Calculated properties

Compound, Case, Functional, Remark, Work function shift ΔΦ on coating [eV]
bare Cu(100) surface, "ordered monolayer of the amine C8H19N (R-NH2 → RNH2*, R = octyl), 4.51 molecules per nm², 2 per cell", r²SCAN+rVV10 on rev-vdW-DF2 geometries, this kind of calculation missed its lab check; such changes were mostly too negative; not every molecule is bonded to the surface, -1.71